DFT results

1. ZrCoPt2 (I4/mmm): AM05 net magnetic moment 0.4 μB/atom
2. PbFe2P4O14 (P-1), neutral Pb_Fe (site 2 of 2), 42-atom supercell: HSE (remark: not the ground state) calculated widest gap near the Fermi level 1.798 eV, calculated gap between filled and empty levels 1.185 eV, net spin moment of the cell 16 μB, largest spin moment on one atom 4.224 μB
3. ScAl2N3 (P3m1), neutral Al vacancy (site 2 of 4), 48-atom cell: HSE (remark: doubtful) calculated widest gap near the Fermi level 1.562 eV
4. Cs2In2As2O (C2/m), (010) slab, film 10.8 angstroms in thickness: HSE mean distance to the nearest neighbour 2.534 Å, distance between the film's outermost nuclei 9.056 Å, shortest distance between two atoms 2.012 Å
5. tetragonal dichromium boride, (100) slab, film 7.6 angstroms in thickness: r²SCAN (remark: doubtful) mean distance to the nearest neighbour 2.123 Å, distance between the film's outermost nuclei 6.985 Å, shortest distance between two atoms 2.093 Å
6. In2Ti2O7 (C2/m), (110) slab, film 15.6 angstroms in thickness: r²SCAN ionization energy 7.4 eV
7. Mg4NiO5 (C2/m), (100) slab, film 8.6 angstroms in thickness: r²SCAN (remark: doubtful) work function 4.2 eV
8. Zr5NbC6 (C2/m), (010) slab, film 4.9 angstroms in thickness: r2SCAN+SOC work function 3.3 eV
9. In6P5As (P-4m2), Sb_P (site 2 of 3), 1-in-10 replacement: HSE (remark: doubtful: it includes the strain energy of another functional's geometry) substitution energy 0.5 eV
10. Sc2CuGa2 (C2/m), (010) slab, film 4.1 angstroms in thickness: r²SCAN mean distance to the nearest neighbour 2.558 Å, distance between the film's outermost nuclei 2.484 Å, shortest distance between two atoms 2.427 Å
11. TaW2MoS8 (P1), neutral S_W (site 1 of 2), 24-atom supercell, referenced to the pure elements: DFT-LDA (remark: doubtful: it includes the strain energy of another functional's geometry) formation energy 4.4 eV
12. Cd4GeSe6 (Cc), Te_Se (site 1 of 6), 1-in-24 replacement: r²SCAN calculated widest gap near the Fermi level 1.138 eV, calculated gap between filled and empty levels 1.138 eV; vs experimental value: undoped Cd4GeSe6 (Cc): band gap 1.77 eV (single crystal, direct, photocurrent quantum yield spectra)
13. PdNi5 (P-62m), (10-10) slab, film 3.8 angstroms in thickness: HSE12s (remark: doubtful: it includes the strain energy of another functional's geometry) surface energy 1.3 J/m2
14. Cu11Sb3 (Pm), neutral Va_Cu (site 4 of 11), 28-atom supercell: r²SCAN density of states within about 0.4 eV of the Fermi level 0.259 states/eV per atom
15. GaGeS3 (P-31m): M06-SX median energy of the optical transitions 6.501 eV
16. Mg5CdS6, (010)-oriented slab, roughly 11 Å in thickness, corresponding to a {110} face of the cubic parent: GGA-PBEsol ionization energy 5.0 eV